Compound, Symmetry, System, Functional, Remark, Result
otherwise H-covered Si(110), -, "those unreacted Si-H bonds that were held in place (8 per cell) around the step SiH3* → SiH* + H2(g) (at two bonded surface atoms (Ge-SiH3 and Ge-H)), 1.3 nm² cell", finite-field PBEsol, not checked against measurements; each bond is taken as a local mode, "summed IR stretch intensity (before the step, E ⊥ surface) 49 km/mol"
Al2Au, Fm-3m, "freestanding 1.49-nm-thick (110)-oriented thin film, 7-layer slab", r2SCAN, -, separation of atomic planes 1 and 2 from the top after relaxation 2.105 Å; separation of atomic planes 2 and 3 from the top after relaxation 2.117 Å; separation of atomic planes 3 and 4 from the top after relaxation 2.115 Å
adsorbate-free Ir(111), -, "band of the rock of SiH2 bonded to three Ir (mixed with the symmetric Ir-Si stretch of SiH2 bonded to three Ir; one mode per cell) at the reacting site before the step SiH3* → SiH2* + H* (earlier: SiH4 dissociates at its bond to H), cell area 1.0 nm²", r2SCAN+rVV10, "one H had left the Si atom beforehand, which the equation doesn't show", contribution of the assigned motion to the band 43 %
"Ge(100)-(2×1):H,SH (one of each per dimer, SH at the same end of every dimer in a row)", -, "band of the symmetric C-H stretch of CH3 bonded to Si (3 modes per cell) at the reacting site after the step S-H* + SiMe3(NMe2) → S-SiMe3* + HNMe2, cell area 1.3 nm²", r2SCAN+rVV10, the product may have lower forms, average bond length for the stretching mode 1.094 Å; Cartesian force constant of the bonded pair projected onto the bond axis 30.1 eV/Å²